Simulation summary

Crystal  Space group  Case  Method  Remark  Maximum zone-center phonon frequency (no LO-TO splitting) [cm^-1]
KHO  Cmc21  -  PBEsol  without LO-TO splitting  3279
Ca1 Co2 Ge2  I4/mmm, No. 139  -  r2SCAN  without LO-TO splitting  305
CsCl-type potassium hydride  Pm-3m, No. 221  -2.4% (001) biaxial strain  optPBE-vdW  without LO-TO splitting  457
Hf3 S8 Sr2  C2/m, No. 12  P = 4 GPa  PBEsol  without LO-TO splitting  373
hydrogen bromide phase III  -  P = 0.5 GPa  r²SCAN+D3(BJ)  without LO-TO splitting  2279
ScInBiO2  I4mm  +2.4% biaxial strain in the (001) plane  r2SCAN  without LO-TO splitting  522
MnCo3Ga4  P4/mmm  +3% uniaxial strain along [001], other dimensions held  PBEsol  without LO-TO splitting  246
Li1 Sb1 Sr1  P-6m2, No. 187  -  SevenNet-l3i5 (machine-learned potential)  without LO-TO splitting  329
ordered Ge₀.₅Si₀.₅O₂  I4₁md, No. 109  -  PBEsol  without LO-TO splitting  878
Zn5SeTe4  I-4m2  -  Stillinger-Weber (force field)  without LO-TO splitting  304
As3 F4 O4 Sb1  P1, No. 1  -  rVV10  without LO-TO splitting  714
Cu1 Nb1 Zn2  P4/mmm, No. 123  -  HISS  without LO-TO splitting  229
Ag1 Ca10 Cu1  I4/mmm, No. 139  +2.4% (110) biaxial strain  PBEsol  without LO-TO splitting  179
ordered HgS₀.₂Se₀.₆Te₀.₂  Imm2, No. 44  -  r2SCAN  without LO-TO splitting  223
Co1 Cu2 N1 Pd1  P4/mmm, No. 123  -3% (001) biaxial strain  PET-OMat-S (machine-learned potential)  without LO-TO splitting  624
Al1 Co1 Mo1 W1  F-43m, No. 216  -  PBEsol  without LO-TO splitting  325
Mo1 Nb2 Ta1  Cmm2, No. 35  -  MACE-MPA-0 (machine-learned potential)  without LO-TO splitting  207
F5 N2 P1  P1, No. 1  -  HSE06+D3(BJ)  without LO-TO splitting  2473
Mg6S2Te3Se  Cm  -  r2SCAN  without LO-TO splitting  357
Al1 Ca1 Mg1 Zn1  F-43m, No. 216  P = 3 GPa  r2SCAN  without LO-TO splitting  281
WMo2S5Te  P3m1  +0.5% biaxial strain in the (0001) plane  GFN1-xTB (tight binding)  doubtful: it relaxed to a cell whose proportions differ from the given one's by over 8%; without LO-TO splitting  442
Mg1 Pb2 S2 Se1  I4/mmm, No. 139  P = 4 GPa  PBEsol  without LO-TO splitting  299
ordered Zr₀.₇₅Ti₀.₂₅O₂  P-43m, No. 215  -  r²SCAN+D3(BJ)-ATM  without LO-TO splitting  746
CsBeBrCl2  Cc  -  PBEsol  without LO-TO splitting  599
Cr1 Cu2 S4  P-42m, No. 111  -  rVV10  without LO-TO splitting  452
Ba1 Hg3 La2  P4/mmm, No. 123  -  PBEsol  without LO-TO splitting  92
MgCd2Zn2Te5  I-4m2  -  r2SCAN  without LO-TO splitting  283
F6 Ra1 Rb1  Pm-3, No. 200  under uniaxial strain of -2% in the [001] direction  r2SCAN  without LO-TO splitting  314
Co2 Nb1 Si2  I4/mmm, No. 139  in the unit cell of Co₂HfSi₂  HSE12s  without LO-TO splitting  537
La4Lu  R-3m  at 2 GPa  r2SCAN  without LO-TO splitting  93
BaSrLi4  Immm  -  MACE-MPA-0 (machine-learned potential)  without LO-TO splitting  291
La4SnPb3O4  I4mm  -  MACE-MPA-0 (machine-learned potential)  without LO-TO splitting  455